{"formula": "3C-SiC", "sg": "F-43m, No. 216", "case": "Cr_i center, dopant-favourable growth limit, μ_Cr − μ_Cr(elemental) = -0.01 eV", "xc": "r²SCAN with HSE06 band edges", "remark": "a lower state may be missing; an unsure finite-size correction; not checked against measurements", "E_form at the VBM (q = +3) [eV]": 2.90}
{"formula": "second intermediate in the aqueous cleavage of the Si-O bond of Si(NH2)2(OH)-OSiH3 (a cluster model of silicon oxynitride) by acid hydrolysis with H3O⁺", "case": "3 further explicit waters, etchant at 1 mol/L, associative path; at this point: adduct", "xc": "ωB97M-V/SMD//B3LYP-D4", "Wiberg bond index of the Si–O bond to the leaving group": 0.67, "IAO charge on the central Si atom [e]": 1.82, "IAO charge on the leaving O [e]": -1.02}
{"formula": "fcc Cu Σ5 (310)[001] symmetric tilt grain boundary with B segregant", "case": "GB solute coverage = 1.24 atoms nm⁻²", "xc": "PBEsol", "remark": "the same calculation in r2SCAN missed its lab check", "strongest-binding-site segregation energy, relative to the most stable site in bulk Cu (negative if bound) [eV]": -1.72}
{"formula": "Si(100)-(2×1), with one F on each dimer atom", "case": "etch step (*Si)2(*SiF)Si• + ClF3(g) → (*Si)2(*SiF)SiF + ClF2(g) (the dangling bond taking F from ClF3), 1.18 nm² cell", "xc": "r²SCAN+rVV10", "remark": "not checked against measurements; a structure isn't fully relaxed; other bonds change too", "E_rxn, isolated reactants to isolated products [eV]": -3.61, "product desorption energy [eV]": 2.15}